| crystal | case | functional | remark | minimum energy thermochemically required for the reaction at 0 K [eV] |
|---|---|---|---|---|
| the gas-phase dissociative electron attachment e⁻ + tBu-dad → (CH3)3CNCHCNC(CH3)3⁻ + H | parent molecule: 1,4-di-tert-butyl-1,4-diazabutadiene | r2SCAN-D4//ωB97X-D3(BJ) | not checked against measurements | 2.78 |
| the gas-phase dissociative electron attachment e⁻ + SiOClBr → SiClBr + O⁻ | - | B2GP-PLYP-D3(BJ)//ωB97X-D3(BJ) | not checked against measurements | 4.09 |
| the gas-phase ion-pair formation e⁻ + RuBr4 → RuBr3⁺ + Br⁻ + e⁻ | - | PBE0-D3(BJ)//ωB97X-D3(BJ) | not checked against measurements; a ground state's spin is unsure | 7.86 |
| ionizing collision of an electron with a free ZrClI molecule producing ZrCl + I⁺ + 2e | - | r2SCAN-D4//ωB97X-D3(BJ) | not checked against measurements; includes a large, rough spin-orbit shift; a ground state's spin is unsure | 14.21 |